Q: What does r2SCAN on r2SCAN+rVV10 geometries give for a surface O atom (bonded to H and Zn, and to Si of the adsorbate; donating an H bond to O; 0.6 Å above the adsorbate-free surface's top heavy atom) beside intact adsorbed trisilylamine on hydroxylated (0001) surface of wurtzite ZnO with 5.6 bridging OH groups per nm² (surface coverage 0.92 nm⁻²) (remark: the slab has an unscreened polarization field; at best metastable, as a reacted form is lower; a bond of the surface opens)?
A: The Bader charge of O (ground state) is -1.46 e and the Bader charge of O (with the core hole, counting its charge) is -0.90 e.

Q: What does r2SCAN give for an O–Hf defect pair (O<sub>i</sub>–Hf<sub>Ga</sub>) in β-Ga<sub>2</sub>O<sub>3</sub> (C2/m) (charge state +1, Ga site with 6 O neighbours at 1.94–2.07 Å and O site with 3 Ga neighbours at 1.84–1.94 Å)?
A: The Bader charge of O (mean over 2 atoms 2.9 Å from the defect's centre) is -1.27 e, the Bader charge of Ga (one atom 3.0 Å from the defect's centre) is 1.99 e, the Bader charge of O (one atom 3.1 Å from the defect's centre) is -1.33 e, the Bader charge of O (mean over 2 atoms 3.7 Å from the defect's centre) is -1.29 e, the Bader charge of Ga (one atom 3.9 Å from the defect's centre) is 2.00 e and the Bader charge of O (one atom 4.8 Å from the defect's centre) is -1.30 e.

Q: What does PBEsol give for an additional O atom in a-VN (begun with parallel moments, in one cell, at the highest saddle of the easiest endless path, with nearby atoms V 1.93, V 1.98, V 2.00 Å away) (remark: a learned potential made the glass)?
A: The Bader charge of O is -1.07 e, the rough partial volume of O is 5.6 Å³ and the largest displacement of a host atom (one of N) is 1.16 Å.

Task: estimate the r2SCAN result for a Cu–Sc defect pair (Cu<sub>i</sub>–Sc<sub>Hf</sub>) in monoclinic HfO<sub>2</sub> (net charge -2 e).
Answer: Bader charge of O (one atom 3.1 Å from the defect's centre) -1.35 e, Bader charge of O (mean over 2 atoms 3.2 Å from the defect's centre, the lower in value of 2 sorts there) -1.33 e, Bader charge of O (one atom 3.2 Å from the defect's centre, the higher in value of 2 sorts there) -1.30 e, Bader charge of Hf (one atom 3.3 Å from the defect's centre) 2.61 e, Bader charge of Hf (one atom 3.6 Å from the defect's centre) 2.46 e and Bader charge of O (one atom 3.6 Å from the defect's centre) -1.35 e